The reaction O-H* + ZnEt2 → O-ZnEt* + C2H6 (first ligand exchange) on m-HfO2(001) surface hydroxylated with 7.6 bridge-bonded OH per nm² (1.06 nm² slab cell) was studied in RPBE//r²SCAN+rVV10 (remark: not checked against measurements), where its E_ads of the unreacted molecule (negative = bound) equals 0.54 eV, its reaction energy ΔE, separated reactants → separated products equals -1.23 eV, its reaction energy excluding product desorption (separated reactants to adsorbed products) equals -1.00 eV and its E_des of the gaseous product equals -0.24 eV.

CH3Br_ads on molybdenum (111) was studied in RPBE//rev-vdW-DF2 (remark: the same calculation in rev-vdW-DF2 missed its lab check), where its adsorption energy (negative values indicate binding) equals -0.06 eV and its energy of formation from CH4(g), HBr(g) and H2(g) equals 0.78 eV.

Within PBEsol on rescaled r²SCAN geometries, (111) cleavage with Pd replacing Al atoms at the fracture plane in cubic Al in Fm-3m (Γ_Pd = 3.63 nm⁻² (1 per 4 primitive 2D cells), cell charge q = 0, cleaved between atomic planes spaced by 2.30 Å) (remark: not checked against measurements) is found to have a Griffith work of fracture after relaxation (both fracture surfaces together) of 1.955 J/m².

double-layer SnSe2 with a 180° interlayer rotation and atomic planes stacked AbC CbA from bottom to top (under a normal load of 2 GPa, stacking sequence read from the bottom, uppercase = anion) was studied in DFT-LDA (remark: not checked against measurements), where its enthalpy relative to the AbC AcB stacking configuration equals 260.99 meV per unit cell and its van der Waals gap (distance between facing atomic planes) equals 3.437 angstrom.

the reaction WF* → W* + F* on Si-terminated tetragonal WSi2(112) was studied in optB88-vdW//rev-vdW-DF2 (remark: the same calculation in rev-vdW-DF2 missed its lab check), where its forward activation barrier from the adsorbed reactant equals 1.05 eV.

Within GGA-PBEsol, the band of the Ge-H stretch of GeH bonded to two Ge and Si (mixed with the Ge-H stretch of GeH bonded to Ge and two Si; one mode per cell) on Si0.5Ge0.5(100), with OH on each dimer's Si and H on its Ge, on alternate sides of the row (lateral cell size 1.2 nm²) (remark: one random arrangement of the alloy) is found to have a d_avg of the bonds involved in the stretching mode of 1.551 angstrom.

An O atom (bonded to 3 Ga; 2.56 Å from the defect) at interstitial H (charge -1; as a hydroxyl; nearest metals Ga at 2.0 Å, Ga at 2.5 Å, Ga at 2.5 Å, Ga at 3.1 Å and Ga at 3.7 Å) in amorphous Ga2O3 was studied in r²SCAN (remark: such values missed their lab check; a learned potential made the glass; metals trap two of the electrons, and in HSE06 such forms are almost never as stable as charge +1), where its NQCC C_Q for ¹⁷O equals 5.39 MHz and its electric-field-gradient (EFG) asymmetry η equals 0.66.

Within r²SCAN+rVV10, the reaction SiH3CH3(g) → SiH2CH3* + H* (dissociative adsorption) at the two atoms of one dimer (bare Ge and bare Ge) on adsorbate-free Ge(001)-(2×1) (2.56 nm² slab cell) (remark: not checked against measurements) is found to have an E_ads of the unreacted molecule (negative = bound) of -0.50 eV and a ΔE_rxn from the separated reactants to the product of -1.61 eV.

the removal of one iodine atom from an isolated POI molecule to leave PO was studied in CCSD(T)//ωB97X-D3(BJ) (remark: not checked against measurements), where its bond strength (BDE, 0 K) equals 2.25 eV.

B2H6 adsorbed on bare Co(0001) (coverage 1.19 per nm², reacted: split into B2H5 (on Co) and H (on Co), 2 B-H bonds opened) was studied in rev-vdW-DF2 (remark: the same calculation in r2SCAN+rVV10 missed its lab check), where its reactive adsorption energy relative to the gas-phase molecule (negative = exothermic) equals -2.34 eV.

Within RPBE + a Boltzmann size-effect model, Pt2Mo-type VNi2 in Immm (no grain boundaries, completely diffuse surface scattering, orientation average) (remark: not checked against measurements; its bulk resistivity comes from a calculation that missed its lab check) is found to have a ρ_film (5 nm, 295 K) of 35.9 μΩ·cm, a ρ_film (10 nm, 295 K) of 29.9 μΩ·cm, a ρ_film (20 nm, 295 K) of 26.9 μΩ·cm and a ρ_film (50 nm, 295 K) of 25.2 μΩ·cm.

Within LAK + Boltzmann transport with a constant mean free path, TlCu6S4 in I4/mmm (r2SCAN structure) (remark: not checked against measurements) is found to have an orbital MR (B ⊥ I, Bλ = 100 T nm, three-axis average) of 2.9 %, an orbital MR (B ⊥ I, Bλ = 1000 T nm, three-axis average) of 93 %, an orbital Δρ∥/ρ0 averaged over three axes at Bℓ = 100 T·nm of 0.93 % and an orbital Δρ∥/ρ0 averaged over three axes at Bℓ = 1000 T·nm of 24 %.

An O atom (bonded to 1 Ga and 2 Zn; 3.58 Å from the defect) at interstitial H (charge +1; as a hydroxyl; nearest metals Zn at 2.5 Å, Zn at 2.5 Å, In at 2.8 Å, Zn at 3.4 Å and In at 3.5 Å) in low-density a-InGaZnO4 model with ρ = 5.53 g·cm⁻³ was studied in r²SCAN (remark: such values missed their lab check; a learned potential made the glass), where its NQCC C_Q for ¹⁷O equals 5.38 MHz and its electric-field-gradient (EFG) asymmetry η equals 0.77.

H⁺ release from aqueous [As(OH)2(H2O)]⁺ to form dissolved [As(OH)3] was studied in r²SCAN-D4/SMD//B3LYP-D4 with 12 explicit outer waters (remark: the same calculation in ωB97M-V/SMD missed its lab check; the method's mean absolute error on like measurements is 2.6 log units; a structure keeps a stray imaginary mode), where its negative base-10 logarithm of the acid dissociation constant at 25 °C equals -3.2.

Within r²SCAN, one added water molecule (whole or as two hydroxyls) in amorphous In-Zn oxide (In:Zn = 1:3) (charge 0, as two hydroxyls, with O bonded to Zn at 2.05 Å, Zn at 2.10 Å, In at 2.15 Å, and O bonded to Zn at 2.04 Å, Zn at 2.08 Å, Zn at 2.10 Å) (remark: a learned potential made the glass) is found to have a highest harmonic vibrational frequency of the defect atoms (host fixed) of 3505 cm^-1 and an average net Bader charge on that O of -1.29 e.

Within rev-vdW-DF2//r²SCAN+rVV10, an inhibitor layer of trichloro(propyl)silane (bound by Si(nPr)Cl3 + H* → SiC3H7Cl2* + HCl) on a-Si3N4 slab terminated by NH2 (4.3 nm⁻²) and NH (4.3 nm⁻²) (lateral cell area: 1.16 nm²) (remark: r2SCAN+rVV10 missed its lab check on layers' densities and losses; one patch of a glass that a learned potential made; sensitive to the site; the slab has a lower form) is found to have an areal density at saturation (limit: no sites left, or further molecules bound more than 0.8 eV less strongly than the first) of 2.6 molecules per nm².

A Zn atom (neighbours O at 1.80, 1.88 and 1.98 Å; nearest metal Zn at 2.71 Å; 2.51 Å from the defect) at an O vacancy (charge +2; the missing O was bonded to 2 Ga and 2 Zn; nearest metals Ga at 1.8 Å, Ga at 2.4 Å, Zn at 2.5 Å, Zn at 2.8 Å and Zn at 2.8 Å) in amorphous gallium zinc oxide with an atomic Ga:Zn ratio of 1:1 was studied in LAK on r²SCAN geometries (remark: such values missed their lab check; a learned potential made the glass; includes a lasting rearrangement of the glass), where its ⁶⁷Zn quadrupolar coupling constant C_Q equals 56.4 MHz and its electric-field-gradient (EFG) asymmetry η equals 0.46.

Si2 adsorbed on Al-terminated γ-TiAl(110) was studied in rev-vdW-DF2 (remark: this method missed its lab check), where its formation energy with SiH4(g) and H2(g) as reference states equals -0.94 eV.

Within r²SCAN, polar orthorhombic (Pca21) HfO2 with Ti on 6.25% of the cation sites (film orientation (111), -1% biaxial strain, Hf30Ti2O64 simulation cell, one quasi-random structure) (remark: not checked against measurements) is found to have a mean static k value at fixed strain of 22.8, a static dielectric constant normal to the film at fixed strain of 23.7, a mean optical dielectric constant of 4.85, an ε11^S (static, a = long axis) of 20.3, a static dielectric constant along b at fixed strain of 24.9 and a clamped static relative permittivity along the polar axis c of 23.2.

Within PBE0-D3(BJ)/SMD//B3LYP-D4 with 12 explicit outer waters, [CeF(H2O)7]²⁺ + F⁻ = [CeF2(H2O)6]⁺ + H2O in aqueous solution (remark: the same calculation in ωB97M-V/SMD missed its lab check; the method's mean absolute error on like measurements is 2.2 log units; a structure keeps a stray imaginary mode) is found to have a log10 of the association constant at 25 °C of 4.3.

The reaction Si-CH3 + HCl → Si-Cl + CH4 of one molecule with one Si-CH3 bond in hydrogenated amorphous silicon carbide (SiC:H) with 42% H (modelled as Si40C44H60) (lowest found in a search over such bonds) was studied in rev-vdW-DF2 on r²SCAN+rVV10 geometries (remark: barely checked against measurements; the glass is a bond-switching model; probably about 0.2 eV too low, to judge by coupled cluster on molecules), where its barrier height ΔE‡ relative to the infinitely separated molecule and glass equals 0.86 eV.

YNi2Al3 in P6/mmm (r2SCAN structure) was studied in r²SCAN, where its specific Sharvin conductance, (0001) plane equals 0.461 ×10¹⁵ S/m², its specific Sharvin conductance, (10-10) plane equals 0.392 ×10¹⁵ S/m², its specific Sharvin conductance, (11-20) plane equals 0.390 ×10¹⁵ S/m² and its specific Sharvin conductance, (10-11) plane equals 0.473 ×10¹⁵ S/m².

Si on Ga's site at the As core of the 90° Shockley partial in GaAs in F-43m (Burgers vector 1/6⟨112⟩, line along ⟨110⟩, glide plane (111), core structure: glide set, with the double-period reconstruction, one defect per 16.0 Å of line) was studied in r²SCAN, where its shortest interatomic distance to Si at the core in charge state +1 equals 2.35 angstrom, its q_Löwdin(Si) at the dislocation core, defect charge q = +1 equals 0.39 e, its core-centre distance of the minimum-energy site, charge +1 equals 6.6 angstrom and its percentage excess in Voronoi volume, in the pristine core, at its preferred site in charge state +1 equals -3.8 %.

B(OH)2 → B(OH) + OH (gas phase) was studied in B2GP-PLYP-D3(BJ)//ωB97X-D3(BJ) (remark: not checked against measurements), where its bond strength (BDE, 0 K) equals 4.25 eV.